Computed values

lithium orthotitanate [Cmcm, orthorhombic], neutral oxygen interstitial (O_i), supercell size: 36 atoms by PBE → largest displacement magnitude among host-lattice atoms 0.739 Å
ZrO2 [Pnma] by PBEsol → lattice parameter along the a axis 7.647 Å, cell length b 3.428 Å, c-axis length 5.398 Å
GeSi15 [Cm, monoclinic], neutral germanium interstitial (Ge_i), Si-rich environment, 48 atoms per supercell by PBE (remark: doubtful: it includes the strain energy of another functional's geometry) → formation energy 0.9 eV
InAlS3 [R-3, rhombohedral], (10-10) slab, 7.3 Å thick film by PBE+D3 → IP 6.4 eV
Cs3TlPb4Br12 [Pm, monoclinic] by PET-OMAD-S (machine-learned potential) → volume per atom 36 Å³/atom
TiMoP2 [Imm2], Cl substituting for P (next to 4 Mo and 2 Ti), 1 in 18 by PBEsol → mean density of states in a window of roughly ±0.4 eV centred on E_F 0.339 states/eV per atom
scandium tantalate [Cmmm, orthorhombic] by GW (G0W0@PBE) → computed bandgap 4.0 eV
1T-tin diselenide [P-3m1, trigonal], 2D form, 1-layer-thick film by PBEsol+D3(BJ) → IP 6.0 eV